Computed values

compound	system	functional	remark	d_min(Zr_ads-W_surf) [Å]
otherwise bare (001) surface of tetragonal β-Mo2N-type W2N with adsorbed ZrCl4	associative (non-dissociative) adsorption at 0.68 nm⁻²	vdW-DF2	the surface is metastable, as it has a lower form	3.02